SrAgVO4 [P2_1/m]; HSE06; computed largest gap near EF 3.938 eV; computed energy of the lowest unoccupied state relative to the highest occupied state 3.938 eV